First-principles data

Formula  Space group  System  Functional  Remark  Result
GaAs  F-43m  recoiling As atom, bonded to 4 Ga, 144-atom cell at 0 K, kicked along [0.17 -1 0.01], 48° from pointing at a bonded neighbour, on a line that passes 1.6 Å from the Ga atom 4.4 Å ahead  r2SCAN molecular dynamics  not checked against measurements; from the kinematics of one head-on collision with a free atom  minimum H ion energy to give the threshold recoil (for any lasting damage) 286 eV; minimum He ion energy to give the threshold recoil (for any lasting damage) 77.9 eV; minimum B ion energy to give the threshold recoil (for any lasting damage) 34.0 eV; minimum F ion energy to give the threshold recoil (for any lasting damage) 23.2 eV; minimum Ar ion energy to give the threshold recoil (for any lasting damage) 16.5 eV; minimum As ion energy to give the threshold recoil (for any lasting damage) 15.0 eV
bulk Si (Fd-3m) containing Sb_Si defects at a site fraction of 0.463% (2.3×10²⁰ cm⁻³)  -  periodic dopants in the neutral charge state, lattice vectors of the r2SCAN-relaxed undoped host, spin-orbit effects omitted  TASK on r2SCAN geometries  the same calculation in HSE06 missed its lab check  computed change in the band gap (undoped host with as many electrons in jellium) -0.005 eV; optical effective mass (undoped host with as many electrons in jellium) 0.294 m_e; unscreened plasma energy (undoped host with as many electrons in jellium) 1.04 eV